## amorphous SiO2 with 4.1 OH per nm², SiH3(NSi2H6) adsorbed, 1.45 nm² cell, gas at 10 Pa
transition-state theory on r2SCAN+rVV10 results
remark: not checked against measurements; one patch of a glass that a learned potential made; the slab has a lower form
log10 θeq of the intact molecule at 250 °C, neglecting reactions: -7.5

## Ge, Fᵢ–B_Ge complex, lowest-energy configuration for each charge state
DFT-r2SCAN results
remark: the pair may not be bound
relaxation volume of the defect with charge -2, electron chemical potential at the VBM: -13.6 Å^3
relaxation volume in charge state -2 with the Fermi level at the conduction band minimum: -28.5 Å^3
biaxial strain coefficient of the defect formation energy ((001) plane, tensile positive), lowest value over all orientations, charge state -2, Fermi energy at the valence-band edge: 71 meV/%
(dE_f/dε_∥)_max over orientations, (001) biaxial strain, tension positive, q = -2, EF = E_VBM: 84 meV/%
strain sensitivity of the defect formation energy under [110] uniaxial tensile stress, signed minimum over orientations (q = -2, Fermi level at VBM): 32 meV/%
max. dE_f/dε over orientations (uniaxial stress ∥ [110], tensile ε > 0, q = -2, EF = E_VBM): 41 meV/%

## monoclinic HfO₂ (P2₁/c, monoclinic), Al_Hf, charge state +1, free-carrier scattering neglected, defect concentration 1 × 10²⁰ cm⁻³, directionally averaged
r2SCAN + T-matrix and Boltzmann transport results
remark: this method missed its lab check on dopants that give free carriers; the host's anharmonic force constants fit less well than usual
LTC at 300 K with the defect modelled solely by its mass difference ΔM: 12.2 W m⁻¹ K⁻¹

## clean Si(001)-2×1, band of the Si-Si stretch of SiH2 bonded to two Si (mixed with the motion of the slab's own bonds; the higher in wavenumber of 2 such; one mode per cell) at the reacting site after the step SiH2(g) → SiH2* (at the two atoms of one dimer (bare Si and bare Si)), 2.4 nm² cell
r2SCAN+rVV10 results
remark: the product may have lower forms
mean internuclear distance r of the bonds taking part in the stretch: 2.321 Å
Cartesian IFC between the bonded atoms in the bond direction: 8.8 eV/Å²
relative weight of the specified vibration in the band: 69 %

## bare W(110), As atom (bonded to 4 W of the surface) of reacted AsH3 (split into As (on W) and 3 × H (on W)), coverage 0.88 per nm²
r2SCAN on r2SCAN+rVV10 geometries results
remark: other products may be lower
net Bader charge of the arsenic atom in the ground state: -0.60 e
QTAIM charge of As in the presence of the core hole, including the hole's charge: -0.73 e
Bader electrons gained by the adsorbate upon core-hole creation (overestimates the charge transfer): 1.13

## GaAs, V_Ga, charge -2, spin 1/2, about C3v symmetry, nucleus: Ga with 4 As at 2.45 to 2.48 Å, 2.45 Å from the atom with the most spin, mean of 3 alike
DFT-HSE06 results
remark: sensitive to the k-mesh
net spin within the atom's Voronoi cell: 0.017 electrons
site-projected net spin of s character (PAW sphere): -0.002 electrons
p-orbital spin population in the atom's PAW sphere: 0.004 electrons
d-projected spin magnetization within the atom's PAW sphere: 0.008 electrons

## isolated neutral P–Zn atom pair, lowest-energy electronic solution found, vs. two non-interacting atoms
scalar-relativistic r2SCAN results
remark: not checked against measurements
interatomic potential energy U(r) at r = 1.8 Å: 0.984 eV
interatomic potential energy U(r) at r = 2 Å: -0.048 eV
interatomic potential energy U(r) at r = 2.2 Å: -0.465 eV

## 5-layer stack of BN in Ab Bc Ab Bc Ab stacking, site order: bottom to top, uppercase = anion
HSE06-D3(BJ) on r2SCAN+rVV10 geometries results
remark: not checked against measurements
Δφ (electrostatic potential in vacuum, above minus below): 0.0 mV
perpendicular 2D polarization P⊥ (positive from bottom to top): 0.000 pC/m

## amorphous phase of In-Ga-Zn-O with 1:1:2 cation stoichiometry, O atom (bonded to 1 Ga and 2 Zn; 2.77 Å from the defect) at an O vacancy (charge 0; the missing O was bonded to 1 In, 1 Ga and 2 Zn; nearest metals Ga at 1.7 Å, Zn at 1.7 Å, In at 1.8 Å, Zn at 2.3 Å and In at 3.4 Å)
DFT-r2SCAN results
remark: such values missed their lab check; a learned potential made the glass
C_Q(¹⁷O): 3.89 MHz
quadrupolar asymmetry: 0.35

## amorphous WO₃ slab with a surface OH density of 4.1 per nm², modeling the native oxide on tungsten, tetrakis(dimethylamido)hafnium adsorbed on a full inhibitor layer of acetic acid (bound by AcOH + OH* → C2H3O2* + H2O; 3.4 per nm²), 10 Pa gas pressure, 1.46 nm² cell
transition-state theory on optB88-vdW//r2SCAN+rVV10 results
remark: not checked against measurements; may be too low, as electrons probably enter the slab's coarsely sampled conduction band; one patch of a glass that a learned potential made; with estimated vibrations
log10 θeq of the intact molecule at 250 °C, neglecting reactions: -3.5

## amorphous oxide of In and Zn in the atomic ratio 1:3, O atom (bonded to 5 Zn; to 4 Zn without the defect; 2.61 Å from the defect) at interstitial H (charge -1; as H on metal; nearest metals Zn at 1.7 Å, Zn at 1.8 Å, Zn at 2.5 Å, Zn at 2.6 Å and Zn at 3.0 Å)
LAK on r2SCAN geometries results
remark: such values missed their lab check; a learned potential made the glass; usually not the lowest form at this charge; includes a lasting rearrangement of the glass
C_Q(¹⁷O): 0.60 MHz

## clean amorphous InGaZnO₄ with adsorbed WCl₅, non-dissociative adsorption, θ = 0.86 nm⁻²
r2SCAN+rVV10 results
remark: partly dissociated, with a bond stretched by over 18%; one small patch, and a learned potential made the glass; a bond of the surface opens
surface deformation energy: 3.93 eV
adsorbate preparation energy: 2.59 eV
interaction term of the adsorption energy, with adsorbate and surface in their deformed geometries: -10.48 eV
nonlocal vdW term of the adsorption energy: -0.40 eV
adsorption-induced change in zero-point energy: 0.03 eV
highest-frequency harmonic mode of the adsorbate: 408 1/cm

## pristine Ru(0001), reaction Ru(dmbd)(CO)3 → Ru(dmbd)(CO)3* (between the inhibitors; Ru(dmbd)(CO)3 = tricarbonyl(2,3-dimethylbutadiene)ruthenium) at a full inhibitor layer of acetylacetone (enol) (bound by Hacac → C5H7O2* + ½ H2; 2.5 per nm²), less one molecule per cell,, surface cell area 1.57 nm²
rev-vdW-DF2//r2SCAN+rVV10 results
remark: not checked against measurements; other bonds change too
reaction energy to the adsorbed products, relative to the separated reactants: -2.81 eV

## amorphous Al2O3 with 7.2 OH per nm², reaction Mo(C6H6)2 → Mo(C6H6)* + C6H6 at a full inhibitor layer of aniline (bound by aniline + OH* → C6H6N* + H2O; 4.5 per nm²), 1.11 nm² cell, gas at 10 Pa
transition-state theory on r2SCAN+rVV10 results
remark: not checked against measurements; a structure isn't fully relaxed; a surface atom is drawn up, over an unknown barrier; from a constrained structure, not a true saddle; one patch of a glass that a learned potential made; the final products' energy is unknown; the slab has a lower form; with estimated vibrations
log10 of the net rate per site in s⁻¹ at 150 °C, for this reaction in the absence of competing ones: -107.6
log10 of the net rate per site in s⁻¹ at 250 °C, for this reaction in the absence of competing ones: -86.9
log10 of the net rate per site in s⁻¹ at 350 °C, for this reaction in the absence of competing ones: -72.8

## the gas-phase reaction TeH(NHtBu) → Te + tBuNH2
PBE0-D3(BJ) results
remark: not checked against measurements; spin-orbit coupling is treated only roughly
ΔrH(298 K): 56.3 kJ mol⁻¹
ΔrS(298 K, 1 bar): 121 J/(mol K)

## isolated neutral Mo–Xe atom pair, lowest-energy electronic solution found, vs. two non-interacting atoms
scalar-relativistic PBE0 results
remark: not checked against measurements
interatomic potential energy U(r) at r = 0.35 Å: 8652.5 eV
interatomic potential energy U(r) at r = 0.4 Å: 5959.5 eV
interatomic potential energy U(r) at r = 0.45 Å: 4295.4 eV
interatomic potential energy U(r) at r = 0.5 Å: 3198.7 eV
interatomic potential energy U(r) at r = 0.6 Å: 1838.2 eV
interatomic potential energy U(r) at r = 0.7 Å: 1068.2 eV

## cubic MgO (Fm3̄m, cubic), primary knock-on oxygen atom, 27.1 eV PKA bonded to 6 Mg, 184-atom supercell, 0 K, recoil along [-0.73 -0.14 -1], 37° from the direction to a bonded neighbor, impact parameter 0.6 Å relative to the O atom 2.9 Å ahead, single trajectory
PBEsol on r2SCAN geometries results
remark: not checked against measurements
excess potential energy ΔE_pot over the pristine lattice at the trajectory's highest-energy snapshot: 19.84 eV

## single H atom on clean rutile-phase TiO₂(110), adsorbate loading of 0.87 per nm²
RPBE-D3//r2SCAN+rVV10 results
remark: not checked against measurements; a self-trapped state could be lower; the gap nearly closes, so it's sensitive to the cell and method; depends on the slab's thickness
E_ads (negative for stable adsorption): -2.49 eV
binding energy relative to ½ H₂ (negative = more stable than ½ H₂): -0.21 eV

## wurtzite Al₀.₈₃Sc₀.₁₇N with 16.7% Gd on the cation sublattice, σ = 0, single SQS configuration, Al₃₂Sc₈Gd₈N₄₈
DFT-r2SCAN results
remark: the same calculation in r2SCAN+rVV10 missed its lab check
kt²: 12.9 %

## amorphous phase of In-Ga-Zn-O with 1:3:2 cation stoichiometry, Zn atom (bonded to 5 O; to 4 O without the defect; 3.87 Å from the defect) at interstitial H (charge -1; as a hydroxyl; nearest metals Ga at 2.3 Å, Zn at 2.5 Å, Ga at 2.8 Å, Zn at 2.8 Å and Ga at 2.9 Å)
HSE06 on r2SCAN geometries results
remark: such values missed their lab check; a learned potential made the glass; metals trap two of the electrons, and in HSE06 such forms are almost never as stable as charge +1
⁶⁷Zn quadrupole coupling C_Q (eQV_zz/h): 9.7 MHz

## first intermediate in the aqueous cleavage of the Si-N bond of SiF2-NH in the ring SiF2NH(SiH2NH)2 (a cluster model of silicon nitride) by OH⁻, 3 further explicit waters, etchant at 1 mol/L, associative path; at this point: adduct
ωB97M-V/SMD//B3LYP-D4 results
Si–N(leaving group) Wiberg bond index: 0.74
IAO atomic charge at the Si centre: 1.85 e
IAO partial charge of the leaving nitrogen atom: -1.19 e
Wiberg bond index (WBI) for the new Si-O bond: 0.69

## *Ti(NH₃)F₂ → *Ti(NH₂)F₂ + *H on the N/Ti-terminated TiN(100) facet
optB88-vdW//rev-vdW-DF2 results
remark: this method puts whole depositions too far uphill
reaction energy for separately adsorbed reactants and products: -0.18 eV

## 3C-SiC (F4̄3m, cubic), Au_Si
DFT-HSE06 results
remark: spin-orbit coupling matters here, and is left out; less sure for a partly filled d or f shell; a charge may not be stable
trap level Et − Ev (+2/+1): 0.08 eV
trap depth Ec − Et (+2/+1): 2.15 eV
trap level Et − Ev (-1/-2): 2.18 eV
trap depth Ec − Et (-1/-2): 0.04 eV

## gaseous Ni(CO)3(OH2), name: aquatricarbonylnickel
PBE0-D3(BJ)//ωB97X-D3(BJ) results
remark: not checked against measurements; the double hybrid and the other functionals disagree
VIE: 7.72 eV
AIE: 7.06 eV